Computed values

## rhombohedral NaGdPo2 (R-3m, rhombohedral)
r2SCAN+rVV10 results
average electron effective mass: 0.60 m0